monoclinic Al4 As1 P1 Sb2 in Cm, monoclinic, +3% uniaxial strain along [001], other dimensions held by mBJ (remark: doubtful) → hole conductivity effective mass (directional harmonic mean) 0.283 m_0
monoclinic Br6 Cd3 Hf1 Se2 in P2_1/c, monoclinic by r2SCAN → hole conductivity effective mass (directional harmonic mean) 1.417 m_0